DFT results

Crystal; Symmetry; Method; Result
cubic Sc4CoPd3Sb4; P-43m; r2SCAN; "density 7.01 g/cm3; energy above the convex hull of competing phases 20 meV/atom; cohesive energy per atom 4.63 eV per atom; N(EF) 0.41 per eV per atom"
Sr6CoRuSi; P-1; r2SCAN; "density 3.45 g/cm3; cohesive energy per atom 2.98 eV per atom; N(EF) 0.63 per eV per atom"
Fe3In5O12; P-6m2; r2SCAN; "density 6.36 g/cm3; energy above the convex hull of competing phases 50 meV/atom; cohesive energy per atom 4.74 eV per atom"
monoclinic BiAuSe2; C2/m; r²SCAN+rVV10; "density 9.74 g/cm3; energy above the convex hull of competing phases 153 meV/atom; cohesive energy per atom 3.08 eV per atom; N(EF) 0.17 per eV per atom"
Zr3MnC; P4/nmm; r2SCAN; "density 6.40 g/cm3; energy above the convex hull of competing phases 164 meV/atom; cohesive energy per atom 5.92 eV per atom; N(EF) 0.73 per eV per atom"
monoclinic YZnGaO4; C2/c; r2SCAN; "density 5.57 g/cm3; energy above the convex hull of competing phases 41 meV/atom; cohesive energy per atom 5.42 eV per atom"
triclinic HgReO3; P-1; r²SCAN+rVV10; "density 10.51 g/cm3; energy above the convex hull of competing phases 168 meV/atom; cohesive energy per atom 4.71 eV per atom; N(EF) 0.20 per eV per atom"
cubic Cu3ZnO4; Fm-3m; r2SCAN; "density 5.78 g/cm3; energy above the convex hull of competing phases 278 meV/atom; cohesive energy per atom 3.77 eV per atom; N(EF) 0.15 per eV per atom"